| Formula | Symmetry | Case | Method | Result |
|---|---|---|---|---|
| tetragonal LiCa2CuPb5 | #123 | - | PBE | calculated E_g 0.0 eV |
| hexagonal Co4NiPd | #174 | - | r²SCAN | ΔH_f 0.0 eV/atom |
| orthorhombic RbNaPdH2 | #63 | - | r²SCAN | calculated E_g 0.3 eV |
| hexagonal PaB2 | #191 | nonmagnetic calculation | r²SCAN | V/N 12 Å^3/atom |